{"formula": "c-silicon", "case": "Al(Si)-Au(Si), charge 0, spin 1, about C3v symmetry, nucleus: Au with 3 Si at 2.42 Å and 1 Al at 2.56 Å, part of the defect and with the most spin", "xc": "HSE06", "remark": "the ground state is unsure", "net unpaired spin inside the atomic Voronoi polyhedron [electrons]": 0.312, "spin-up minus spin-down s occupation in the atom's PAW sphere [electrons]": -0.009, "N_p↑ − N_p↓ in the atom's PAW sphere [electrons]": 0.163, "d-projected spin magnetization within the atom's PAW sphere [electrons]": 0.054}
{"formula": "zinc-blende Si0.5Ge0.5", "sg": "F-43m, #216", "case": "point defect Hg(Si), an ordered alloy, charge +1, spin 3/2, about Td symmetry, nucleus: Si with 4 Ge at 2.40 Å, 6.8 Å from the atom with the most spin, mean of 12 alike, the lower in isotropic coupling's size of 2 such", "xc": "HSE06", "remark": "the ground state is unsure; probably depends on the cell's size; sensitive to the k-mesh", "net unpaired spin inside the atomic Voronoi polyhedron [electrons]": 0.002, "N_p↑ − N_p↓ in the atom's PAW sphere [electrons]": 0.001}
{"formula": "cubic gallium(III) phosphide", "case": "N(P)-Si(Ga), charge 0, spin 1/2, about Cs symmetry, nucleus: Si with 1 N at 1.83 Å and 3 P at 2.32 to 2.33 Å, part of the defect and with the most spin", "xc": "HSE06", "remark": "probably depends on the cell's size", "net unpaired spin inside the atomic Voronoi polyhedron [electrons]": 0.112, "spin-up minus spin-down s occupation in the atom's PAW sphere [electrons]": 0.028, "N_p↑ − N_p↓ in the atom's PAW sphere [electrons]": 0.014, "d-projected spin magnetization within the atom's PAW sphere [electrons]": 0.007}
{"formula": "rutile stannic oxide", "sg": "P42/mnm, #136", "case": "Al(Sn)-N(O), charge -1, spin 1/2, about C2v symmetry, nucleus: Sn with 5 O at 2.07 to 2.09 Å and 1 N at 2.11 Å, 2.11 Å from the atom with the most spin, mean of 2 alike", "xc": "HSE06", "net unpaired spin inside the atomic Voronoi polyhedron [electrons]": -0.005, "spin-up minus spin-down s occupation in the atom's PAW sphere [electrons]": -0.010, "N_p↑ − N_p↓ in the atom's PAW sphere [electrons]": -0.008, "d-projected spin magnetization within the atom's PAW sphere [electrons]": 0.003, "f-orbital spin population in the atom's PAW sphere [electrons]": 0.004}
{"formula": "ordered Hf0.5Zr0.5O2", "sg": "Pc, #7", "case": "Al(Hf)-F(O), polar orthorhombic phase, Hf and Zr in alternate (001) planes, charge +1, spin 1/2, on the O site with 2 Hf and 1 Zr at a mean 2.11 Å, about C1 symmetry, nucleus: Hf with 7 O at 2.01 to 2.46 Å, 2.46 Å from the atom with the most spin", "xc": "HSE06", "remark": "a lower, rearranged state exists", "net unpaired spin inside the atomic Voronoi polyhedron [electrons]": -0.007, "N_p↑ − N_p↓ in the atom's PAW sphere [electrons]": -0.001, "d-projected spin magnetization within the atom's PAW sphere [electrons]": -0.006}
{"formula": "3C-SiC", "sg": "F-43m", "case": "B on Si's site next to a vacancy of Si, 3C polytype, charge -1, spin 1, about Cs symmetry, nucleus: C with 3 Si at 1.84 to 1.85 Å, 3.4 Å from the atom with the most spin, mean of 2 alike", "xc": "r²SCAN on HSE06 geometries", "remark": "the ground state is unsure; may be spin-contaminated", "net unpaired spin inside the atomic Voronoi polyhedron [electrons]": 0.682}
{"formula": "zinc-blende InP", "sg": "F-43m", "case": "Mg on In's site next to P on In's site, charge 0, spin 1/2, about C1 symmetry, nucleus: P with 3 In at 2.56 to 2.57 Å and 1 P at 2.64 Å, with the most spin", "xc": "r²SCAN on HSE06 geometries", "net unpaired spin inside the atomic Voronoi polyhedron [electrons]": 0.357}
{"formula": "cubic yttria", "case": "point defect Al(Y), charge +2, spin 1, on the Y site with 6 O at a mean 2.28 Å, about C2 symmetry, nucleus: Y with 6 O at 2.22 to 2.48 Å, 2.34 Å from the atom with the most spin, mean of 2 alike", "xc": "DD-PBE0 on HSE06 geometries", "net unpaired spin inside the atomic Voronoi polyhedron [electrons]": -0.006}
{"formula": "monoclinic hafnia", "sg": "P21/c, #14", "case": "W(Hf)-V(O), charge +1, spin 1/2, on the O site with 4 Hf at a mean 2.20 Å, about C1 symmetry, nucleus: Hf with 7 O at 2.03 to 2.25 Å, 3.34 Å from the atom with the most spin", "xc": "HSE06", "net unpaired spin inside the atomic Voronoi polyhedron [electrons]": 0.001, "d-projected spin magnetization within the atom's PAW sphere [electrons]": 0.001}
{"formula": "diamond-cubic Ge", "sg": "Fd-3m", "case": "C on Ge's site next to N on Ge's site, at the measured lattice, charge -2, spin 1/2, about C1 symmetry, nucleus: Ge with 3 Ge at 2.49 to 2.54 Å, 3.22 Å from the atom with the most spin", "xc": "HSE06", "remark": "probably depends on the cell's size", "net unpaired spin inside the atomic Voronoi polyhedron [electrons]": 0.135, "spin-up minus spin-down s occupation in the atom's PAW sphere [electrons]": 0.039, "N_p↑ − N_p↓ in the atom's PAW sphere [electrons]": 0.049, "d-projected spin magnetization within the atom's PAW sphere [electrons]": 0.001}
{"formula": "monoclinic ZrO2", "sg": "P21/c", "case": "La on Zr's site next to Sc on Zr's site, charge -1, spin 1/2, about C1 symmetry, nucleus: Sc with 7 O at 2.03 to 2.66 Å, part of the defect, 2.04 Å from the atom with the most spin", "xc": "HSE06", "remark": "this charge is never the stable one", "net unpaired spin inside the atomic Voronoi polyhedron [electrons]": -0.012, "spin-up minus spin-down s occupation in the atom's PAW sphere [electrons]": -0.001, "N_p↑ − N_p↓ in the atom's PAW sphere [electrons]": -0.002, "d-projected spin magnetization within the atom's PAW sphere [electrons]": -0.011}
{"formula": "antiferrodistortive STO", "case": "point defect Co(Ti), charge +1, spin 1, about C1 symmetry, nucleus: Ti with 6 O at 1.84 to 2.11 Å, 3.96 Å from the atom with the most spin", "xc": "DD-PBE0 on HSE06 geometries", "remark": "a lower, rearranged state exists; some of the distortion may be the host's own", "net unpaired spin inside the atomic Voronoi polyhedron [electrons]": -0.001}
{"formula": "hafnium orthosilicate (HfSiO4)", "sg": "I41/amd, #141", "case": "Ti(Hf)-V(O), charge +1, spin 1/2, about Cs symmetry, nucleus: O with 1 Si at 1.65 Å, 1 Hf at 2.19 Å and 1 Ti at 2.19 Å, 2.19 Å from the atom with the most spin", "xc": "r²SCAN on HSE06 geometries", "net unpaired spin inside the atomic Voronoi polyhedron [electrons]": 0.022}
{"formula": "bixbyite indium(III) oxide", "sg": "Ia-3, #206", "case": "point defect Ag(In), charge -1, spin 1/2, on the In site with 6 O at a mean 2.19 Å, about C2 symmetry, nucleus: O with 1 Ag at 2.12 Å and 3 In at 2.15 to 2.20 Å, 2.12 Å from the atom with the most spin, mean of 2 alike", "xc": "r²SCAN on HSE06 geometries", "net unpaired spin inside the atomic Voronoi polyhedron [electrons]": 0.141}
{"formula": "alpha-quartz silicon dioxide", "case": "Ga(Si)-Ge(Si), charge 0, spin 1/2, about C1 symmetry, nucleus: Si with 4 O at 1.60 to 1.62 Å, 3.97 Å from the atom with the most spin", "xc": "DD-PBE0 on HSE06 geometries", "remark": "HSE06, which gave the structure, may spread the hole too far", "net unpaired spin inside the atomic Voronoi polyhedron [electrons]": 0.000}
{"formula": "sinoite (disilicon dinitride oxide)", "case": "point defect Cr(Si), charge -1, spin 3/2, about C1 symmetry, nucleus: Si with 1 O at 1.64 Å and 3 N at 1.69 to 1.74 Å, 2.99 Å from the atom with the most spin", "xc": "PBEsol on HSE06 geometries", "net unpaired spin inside the atomic Voronoi polyhedron [electrons]": 0.013}
{"formula": "hexagonal La2O3", "sg": "P-3m1", "case": "F on O's site next to a vacancy of O, charge -3, spin 1, on the O site with 6 La at a mean 2.73 Å and the O site with 4 La at a mean 2.39 Å, about C1 symmetry, nucleus: La with 6 O at 2.41 to 2.94 Å, 3.71 Å from the atom with the most spin", "xc": "DD-PBE0 on HSE06 geometries", "remark": "the ground state is unsure", "net unpaired spin inside the atomic Voronoi polyhedron [electrons]": 0.109}
{"formula": "wurtzite gallium(III) nitride", "case": "Li(Ga)-S(N), charge +1, spin 1, about Cs symmetry, nucleus: Ga with 4 N at 1.94 to 1.95 Å, 3.53 Å from the atom with the most spin, mean of 2 alike", "xc": "r²SCAN on HSE06 geometries", "net unpaired spin inside the atomic Voronoi polyhedron [electrons]": -0.002}
{"formula": "α-quartz GeO2", "sg": "P3121", "case": "Y on Ge's site next to Y on Ge's site, charge -1, spin 1/2, about C1 symmetry, nucleus: Y with 6 O at 2.10 to 2.91 Å, part of the defect, 6.58 Å from the atom with the most spin", "xc": "HSE06", "remark": "this charge is never the stable one", "net unpaired spin inside the atomic Voronoi polyhedron [electrons]": 0.000}
{"formula": "sapphire (aluminum oxide)", "case": "C(Al)-Ga(Al), charge 0, spin 1/2, about C1 symmetry, nucleus: C with 3 O at 1.38 to 1.39 Å, part of the defect and with the most spin", "xc": "r²SCAN on HSE06 geometries", "remark": "this charge is never the stable one", "net unpaired spin inside the atomic Voronoi polyhedron [electrons]": 0.677}
{"formula": "zirconium orthosilicate (ZrSiO4)", "sg": "I41/amd, #141", "case": "V(O)-H(i), charge 0, spin 1/2, about Cs symmetry, nucleus: Zr with 7 O at 2.14 to 2.29 Å, with the most spin", "xc": "PBEsol on HSE06 geometries", "remark": "this charge is never the stable one", "net unpaired spin inside the atomic Voronoi polyhedron [electrons]": 0.380}
{"formula": "wurtzite aluminum nitride", "sg": "P63mc, #186", "case": "Ge(Al)-V(N), charge -3, spin 1/2, about Cs symmetry, nucleus: Al with 4 N at 1.83 to 2.02 Å, 2.77 Å from the atom with the most spin", "xc": "r²SCAN on HSE06 geometries", "net unpaired spin inside the atomic Voronoi polyhedron [electrons]": -0.004}